Calculated properties

Q: What does B3LYP-D4/C-PCM give for the second transition state in the aqueous cleavage of the Si-P bond of Si(OH)3-PH2 (a cluster model of phosphorus-doped silicon) by HF (3 further explicit waters, etchant at 1 mol/L, associative path; at this point: Si-P breaks and H transfer)?
A: The length of the Si–P bond to the leaving group is 2.418 angstrom and the imaginary frequency magnitude is 1100 cm-1.

Task: estimate the B3LYP-D4/C-PCM result for the second transition state in the aqueous cleavage of the Si-P bond of SiH2(OH)-PH2 (a cluster model of phosphorus-doped silicon) by HF2⁻ with NH4⁺ (3 further explicit waters, etchant at 1 mol/L, its parts already together, associative path; at this point: Si-P breaks and 2 H transfers).
Answer: length of the Si–P bond to the leaving group 2.559 angstrom and imaginary frequency magnitude 947 cm-1

Q: What does B3LYP-D4/C-PCM give for the second transition state in the aqueous oxidation of the Si-P bond of SiH2(OH)-PH2 (a cluster model of phosphorus-doped silicon) by H2SO5 (3 further explicit waters, etchant at 1 mol/L, its parts already together, multistep oxidation; at this point: 2 H transfers)?
A: The length of the Si–P bond to the leaving group is 2.316 angstrom and the imaginary frequency magnitude is 742 cm-1.